Calculated properties

formula  system  functional  remark  result
bare Pt(111) surface  O atom (bonded to 3 Pt of the surface) of the adsorbed product of the step RuO4 → RuO3* + O*, θ = 0.94 nm⁻²  RPBE ΔSCF on r²SCAN+rVV10 geometries  not checked against measurements; the program warned about the relaxation's electronic state; the product may have lower forms  O 1s binding energy plus the adsorbate-free surface's work function minus the 1s binding energy of O bonded to Ru in gaseous RuO$_{4}$ -3.57 eV
amorphous In-Ga-Zn-O (In:Ga:Zn = 1:2:1)  O atom (neighbours Ga at 1.89 Å (which has 4 O), In at 2.22 Å (5 O), In at 2.23 Å (5 O), In at 2.44 Å (6 O); 1.75 Å from the defect) at an O vacancy (charge +2; the missing O was bonded to 2 In and 1 Ga; nearest metals Ga at 2.0 Å, In at 2.0 Å, In at 2.9 Å, In at 3.4 Å and Ga at 3.5 Å)  HSE06 ΔSCF on r²SCAN geometries  not checked against measurements; a learned potential made the glass; includes a lasting rearrangement of the glass; without the cell's charged background, about 0.2 eV higher per unit of positive charge  oxygen 1s core-level binding energy minus its mean value in the film without defects 0.91 eV